First-principles data

HSEsol run on Cu4GeP3Sr2 [No. 115], neutral copper vacancy (site 2 of 3), 40-atom supercell finished: DOS near EF (about ±0.4 eV) = 0.265 states/eV per atom
DFT-LDA run on Ti2AgAl3 [R-3m], Hg substituting for Al, 1 in 12 finished: DOS near EF (about ±0.4 eV) = 0.954 states/eV per atom, total spin magnetic moment of the cell = 0.002 μB, largest local magnetic moment (spin contribution) = 0.001 μB
HSE06 hybrid DFT run on SrRh4Si3 [P4/mmm], neutral Si-on-Rh antisite, 32-atom cell finished: DOS near EF (about ±0.4 eV) = 0.283 states/eV per atom
HSE06 hybrid DFT run on Zr4GaCo [I422] finished: DOS near EF (about ±0.4 eV) = 0.805 states/eV per atom, GH = 32.07 GPa, Hill-averaged Young's modulus = 88.38 GPa, Poisson's ratio (Hill) = 0.378, polycrystalline longitudinal elastic wave velocity vl = 4.786 km/s, S-wave velocity of the polycrystalline material = 2.119 km/s